Calculated properties

We ran r2SCAN on the (0001) surface of K2BaMnV2O8 (space group P-3m1) and found that its E_surf is 0.7 J/m². We ran r2SCAN on Hf2Ta2Al3(11-20) surface (space group No. 191) and found that its E_surf is 2.1 J/m². We ran r2SCAN+rVV10 on MgSiAsP(013) surface (space group No. 24) and found that its E_surf is 1.0 J/m². We ran r2SCAN on Mg2ZnAs2(10-11) surface (space group No. 156) and found that its E_surf is 0.5 J/m². We ran r2SCAN on Cu2HgSiSeS3(001) surface (space group No. 8) (remark: may be polar) and found that its E_surf is 0.9 J/m². When ThRu2Ge2(103) surface (space group No. 139) is calculated with r2SCAN, the E_surf is 1.5 J/m². We ran r2SCAN on Mg2AgIn8(112) surface (space group No. 123) and found that its E_surf is 0.4 J/m². When Ti2Ge(20-21) surface (space group No. 189) is calculated with r2SCAN, the E_surf is 2.1 J/m². When Dy4Mg3Co2(10-2) surface (space group No. 10) is calculated with r2SCAN, the E_surf is 1.0 J/m². We ran r2SCAN on the (101) surface of WFe2 (space group I4/mmm) and found that its E_surf is 3.2 J/m². When the (111) surface of Ti3Mo3B4 (space group Amm2) is calculated with r2SCAN, the E_surf is 3.4 J/m². We ran r2SCAN on Ti2Cr3Pt3(111) surface (space group No. 47) and found that its E_surf is 2.2 J/m².